DFT results

- gas-phase dissociative ionization e⁻ + Co(MeCp)H → CoH + MeCp⁺ + 2 e⁻: r²SCAN-D4//ωB97X-D3(BJ) (remark: not checked against measurements; a ground state's spin is unsure) thermodynamic threshold (T = 0 K) 11.03 eV
- amorphous InGaZnO4, In atom (bonded to 6 O; to 5 O without the defect; 3.15 Å from the defect) at interstitial H (charge +1; as a hydroxyl; nearest metals Zn at 2.3 Å, Zn at 2.3 Å, Zn at 2.6 Å, Zn at 2.6 Å and In at 2.8 Å): r²SCAN (remark: such values missed their lab check, which had only other elements; a learned potential made the glass) quadrupole coupling constant C_Q of ¹¹⁵In -240 MHz, η (EFG) 0.74
- Ga2O3 (amorphous), Ga atom (with a share of the trapped electrons; neighbours O at 1.87, 2.00, 2.02 and 2.16 Å; nearest metal Ga at 2.40 Å; 3.44 Å from the defect) at interstitial H (charge -1; as a hydroxyl; nearest metals Ga at 2.5 Å, Ga at 2.5 Å, Ga at 2.6 Å, Ga at 2.7 Å and Ga at 2.7 Å): HSE06 ΔSCF on r²SCAN geometries (remark: not checked against measurements; a learned potential made the glass; metals trap two of the electrons, and in HSE06 such forms are almost never as stable as charge +1; includes a lasting rearrangement of the glass; without the cell's charged background, about 0.2 eV higher per unit of positive charge) core-electron binding energy shift ΔCEBE of Ga 2p from the Ga mean in the defect-free film -0.54 eV
- dissociative ionization of gaseous HfF(OH)3 by electron impact to give HfF(OH)2 + OH⁺ + 2 e⁻: B2GP-PLYP-D3(BJ)//ωB97X-D3(BJ) (remark: not checked against measurements) thermodynamic threshold (T = 0 K) 18.64 eV